Simulation summary

1. Na2CrF4 (P21/c): r2SCAN meta-GGA net magnetization 0.6 μB per atom
2. monoclinic NbFeSe<sub>2</sub> (P2<sub>1</sub>/c, #14), sheet, 1 layer: r2SCAN+D3(BJ) net magnetization 0.5 μB per atom
3. orthorhombic Mg<sub>2</sub>CrFeAl<sub>2</sub>O<sub>8</sub> (Imm2, #44): HSE06 hybrid DFT (remark: not the ground state) net magnetization 0.6 μB per atom
4. rhombohedral InCrO<sub>2</sub> (R-3m, #166): DFT-LDA net magnetization 0.7 μB per atom